First-principles data

At the DFT-PBEsol level, rock-salt LuTe (space group Fm-3m) shows a G of 21 GPa and a Young modulus of 58 GPa.
At the DFT-r2SCAN level, tetragonal Fe₃B₂ (space group P4/mbm) shows a G of 159 GPa and a Young modulus of 389 GPa.
At the DFT-r2SCAN level, monoclinic Fe₂Mn₅ (space group C2/c) shows a G of 40 GPa and a Young modulus of 106 GPa.
At the DFT-r2SCAN level, tetragonal Pd₄Fe₃ (space group I4/mmm) shows a G of 68 GPa and a Young modulus of 181 GPa.
According to DFT-r2SCAN, Ta2Nb3C4 (space group C2/m) has a G of 172 GPa and a Young modulus of 426 GPa.
According to r²SCAN+rVV10, orthorhombic Cd₅Au₃Sr₂ (space group Cmc2₁) has a G of 17 GPa and a Young modulus of 46 GPa.
According to DFT-r2SCAN, orthorhombic GaHf (space group Pnma) has a G of 86 GPa and a Young modulus of 213 GPa.
According to DFT-r2SCAN, cubic SnCd₆O₈ (space group Fm3̄m) has a G of 50 GPa and a Young modulus of 134 GPa.
At the DFT-r2SCAN level, Sr3Ga2O6 (space group P1) shows a G of 36 GPa and a Young modulus of 94 GPa.
At the DFT-r2SCAN level, tetragonal Nd₄GeSe₃ (space group I4/mmm) shows a G of 45 GPa and a Young modulus of 111 GPa.
At the DFT-r2SCAN level, orthorhombic InBiO₃ (space group Pna2₁) shows a G of 48 GPa and a Young modulus of 126 GPa.
According to DFT-r2SCAN, trigonal Mn₂BiO₆ (space group P3̄1m) has a G of 90 GPa and a Young modulus of 231 GPa.